We ran rev-vdW-DF2 on SiH3OC(CH3)(CHC(CH3)(O))(ads) → SiH2OC(CH3)(CHC(CH3)(O))(ads) + H(ads) on Mo(321) (remark: this method missed its lab check; it probably has a faster way to split) and found that its energy of the transition state relative to the gas-phase reactant is -4.04 eV.